Calculated properties

r2SCAN+rVV10 gives Ga,V-codoped polar orthorhombic HfO2 (Pca2₁) with 9.38% Ga and 9.38% V on the cation sites (cell and ions relaxed to zero stress, single Hf26Ga3V3O64 SQS cell) (remark: not checked against measurements; uncertain, as one strain is very soft) a Hill bulk modulus of 164 GPa and a Hill shear modulus of 80 GPa. r2SCAN+rVV10 predicts that tetragonal (P42/nmc) ZrO2 with C on 1.56% of the anion sites and compensating vacancies on 1.56% of the O sites (stress-free, Zr32CO62 cell) (remark: not checked against measurements) has a Hill bulk modulus of 196 GPa and a Hill shear modulus of 71 GPa. PBEsol predicts that Ge,Ce-codoped polar orthorhombic Hf0.5Zr0.5O2 (Pca2₁) with 6.25% Ge and 6.25% Ce on the cation sites (cell and ions relaxed to zero stress, single Hf14Zr14Ge2Ce2O64 SQS cell) (remark: not checked against measurements; uncertain, as one strain is very soft) has a Hill bulk modulus of 190 GPa and a Hill shear modulus of 87 GPa. HSE06 predicts that ferroelectric orthorhombic Hf0.5Zr0.5O2 (space group Pca21) with 3.12% of the anion sites occupied by N and 3.12% by F (cell and ions relaxed to zero stress, single Hf16Zr16O60N2F2 SQS cell) (remark: not checked against measurements) has a Hill bulk modulus of 217 GPa and a Hill shear modulus of 112 GPa. r²SCAN predicts that orthorhombic Pca2_1 ZrO2:Mg (3.12% of cation sites) with compensating vacancies on 1.56% and additional uncompensated vacancies on 1.56% of the O sites (cell and ions relaxed to zero stress, single Zr31MgO62 SQS cell) (remark: not checked against measurements) has a Hill bulk modulus of 196 GPa and a Hill shear modulus of 97 GPa. LDA predicts that ZrO2:(La,H) in the polar Pca2₁ phase, 3.12% cation-site La and 1.56% anion-site H (cell and ions relaxed to zero stress, single Zr31LaO63H SQS cell) (remark: not checked against measurements) has a Hill bulk modulus of 218 GPa and a Hill shear modulus of 106 GPa.